Simulation summary

Formula  System  Method  Remark  log10 of the ratio of the uptake rate on W(110) to that on Si3N4 at 250 °C  log10 of the ratio of the uptake rate on W(110) to that on Si3N4 at 400 °C  log10 of the ratio of the uptake rate on W(110) to that on Si3N4 at 550 °C
bare W(110) versus amorphous Si3N4 with 4.3 NH2 and 4.3 NH per nm²  initial uptake of WF6 with no inhibitor, precursor at 10 Pa  transition-state theory on r2SCAN+rVV10 (no better than guessing on published processes)  this method missed its lab check on sticking probabilities; first steps on ideal surfaces, not a film's selectivity; one patch of a glass that a learned potential made; the slab has a lower form; this approach missed its lab check on selectivity  0.2  0.5  0.8